Computed values

MgZnO2 (space group 26, Pmc2₁) with an Ge concentration of 6.6×10²⁰ cm⁻³ on Mg sites (3.12% of them), ordered alloy, neutral dopants in a periodic supercell, undoped r2SCAN lattice parameters, without SOC by TASK on r²SCAN geometries (remark: not checked against measurements; one dopant per cell can't show mixed charge states) => free-carrier-to-dopant ratio n_free/N_dop (carriers in host bands) 0.00
α-Ga2O3 (R-3c) with Ti on 3.12% of the Ga sites (1.3×10²¹ cm⁻³), periodic array of neutral dopants, at the undoped r2SCAN lattice, site symmetry 1, no spin-orbit coupling by HSE06 on r²SCAN geometries (remark: not checked against measurements; another form is close in energy, and other methods may prefer it; one dopant per cell can't show mixed charge states) => free-carrier-to-dopant ratio n_free/N_dop (carriers in host bands) 0.00
Ge_Mg-doped MgZnO2 (Pmc21) at 6.25% site fraction, 1.3×10²¹ Ge/cm³, ordered alloy, neutral dopants in a periodic supercell, undoped r2SCAN lattice parameters, without SOC by TASK on r²SCAN geometries (remark: not checked against measurements; one dopant per cell can't show mixed charge states) => free-carrier-to-dopant ratio n_free/N_dop (carriers in host bands) 0.00
ZnO:Be (P6₃mc) with [Be] = 5.9×10²⁰ cm⁻³ (1.39% of Zn sites), non-SOC calculation, ordered array of neutral impurities, host at its undoped r2SCAN lattice constants by LAK on r²SCAN geometries (remark: not checked against measurements) => free-carrier-to-dopant ratio n_free/N_dop (carriers in host bands) 0.00